Computed values

| formula | space group | system | method | result |
|---|---|---|---|---|
| ordered LiSnBr0.5Cl2.5 | P1 | - | PBEsol | ΔEf -1.4 eV per atom |
| 3R-GaSe | - | ε_[1-100] = -2%, uniaxial | HSE06+D3 | lowest zone-center optical phonon frequency (negative if imaginary) 57.76 1/cm |
| AcLuS3 | Cmcm | on the lattice of AcLuSe3 | HSE06 | lowest zone-center optical phonon frequency (negative if imaginary) 43.96 1/cm |
| ZnTe | P6422 | -2.4% biaxial strain in the (11-20) plane | SevenNet-0+D3(BJ) (machine-learned potential) | lowest zone-center optical phonon frequency (negative if imaginary) 23.08 1/cm |
| antiperovskite Co3CuN | - | - | r2SCAN | net spin moment 1.0 μ_B/atom |
| CsI2 | C2/m | +6.75% shear strain between [010] and [100] | GLLB-SC | calculated Eg (direct) 2.802 eV |
| Ge2 La2 Nb1 Ti1 | P-4m2 | biaxial ε∥ = +1%, (001) plane | MACE-MPA-0 (machine-learned potential) | lowest zone-center optical phonon frequency (negative if imaginary) 63.13 1/cm |
| RbMg4P2As | P4/mmm | - | HSE06 | cell parameter a 4.392 Å; cell parameter along the c axis 10.45 Å; density 2.632 g cm⁻³; average nearest-neighbor distance 2.724 Å |